Simulation summary

cubic Fe7Mn (space group Im-3m) by HSE06 (remark: doubtful; without LO-TO splitting) → highest zone-center phonon 295 cm⁻¹
orthorhombic In2AuAgS4 (space group P222_1) by PET-OMat-S+D3(BJ) (machine-learned potential) (remark: without LO-TO splitting) → highest zone-center phonon 324 cm⁻¹
YGaO3 (space group P4mm) by rev-vdW-DF2 (remark: without LO-TO splitting) → highest zone-center phonon 647 cm⁻¹
CuIn3As2S2 (space group P-4m2) by r2SCAN (remark: without LO-TO splitting) → highest zone-center phonon 295 cm⁻¹